First-principles data

reactant complex of the gas-phase protolysis Co(tmeda)Cl2 + CH3CH(CH3)OH → Co(CH3CH(CH3)O)(tmeda)Cl + HCl, quartet; tmeda: tetramethylethylenediamine by ωB97X-D3(BJ) -> Co–Cl separation for the bond that undergoes scission in the reaction 2.29 Å, Mayer bond index of the Co-Cl bond that the reaction cleaves 0.74, H–O separation for the bond that undergoes scission in the reaction 0.97 Å, Mayer bond index of the H-O bond that the reaction cleaves 0.91, r(Co–O) for the bond made in the reaction 2.31 Å, Co-O MBO (bond formed on reaction) 0.21